Calculated properties

Task: estimate the transition-state theory on ωB97M-V//r²SCAN+rVV10 result for the reaction pyrrole → NC4H4* + H* (by N-H scission, opening one of the surface's Si-O bonds) on amorphous SiO2 with 4.1 OH per nm² (1.45 nm² cell, gas at 10 Pa) (remark: r2SCAN+rVV10 missed its lab check on sticking probabilities; one patch of a glass that a learned potential made; the adsorbed and transition states count from slightly different forms of the surface; the slab has a lower form; with estimated vibrations).
Answer: log10 of the rate constant of the reaction from the adsorbed state in s⁻¹ (250 °C) -9.4